r²SCAN run on tetragonal LaZn3Si (I4mm) finished: bulk resistivity at room temperature = 23.9 μΩ-cm
PBEsol run on Zr2AuB2 (Cmmm) finished: bulk resistivity at room temperature = 23.4 μΩ-cm
PBEsol run on CoNiCuAl3 (P3m1), -1.6% biaxial strain in the (11-20) plane finished: bulk resistivity at room temperature = 8.4 μΩ-cm
r²SCAN run on hexagonal PdInSn (P6_3mc) finished: bulk resistivity at room temperature = 14.1 μΩ-cm
r²SCAN run on Ti2W3N5 (P-6m2) finished: bulk resistivity at room temperature = 47.8 μΩ-cm
r²SCAN run on hexagonal YMgAl (P-62m) finished: bulk resistivity at room temperature = 67.9 μΩ-cm
PBEsol run on tetragonal ZrMo2N (P4/nmm) finished: bulk resistivity at room temperature = 24.8 μΩ-cm
PBEsol run on orthorhombic Y2ZnSi (Amm2) finished: bulk resistivity at room temperature = 71.3 μΩ-cm